Calculated properties

Calculations on Cd substituting for Ag in BaAg2SnSe4 [I222] (12.5% Cd) with PBE (remark: doubtful) yield an average nearest-neighbor distance at the 2-coordinate dopant site of 2.646 Å.